Simulation summary

| crystal | symmetry | case | functional | remark | A(¹¹⁵In) principal value (smallest in magnitude) [MHz] | principal ¹¹⁵In hyperfine coupling constant of intermediate magnitude [MHz] | A(¹¹⁵In) principal value (largest in magnitude) [MHz] |
|---|---|---|---|---|---|---|---|
| bixbyite indium sesquioxide | Ia-3, No. 206 | defect pair of magnesium on the indium site and zirconium on the indium site, charge +1, spin 1/2, on the In site with 6 O at a mean 2.18 Å and the In site with 6 O at a mean 2.19 Å, about C1 symmetry, nucleus: In with 6 O at 2.12 to 2.29 Å, 2.29 Å from the atom with the most spin | HSE06 hybrid DFT | the isotropic part lacks core polarization | -46.9 | -48.7 | -54.6 |